First-principles data

MnV2B4 in Immm, at the lattice parameters of MnFe2B4 by PBEsol -> calculated energy band gap 0.00 eV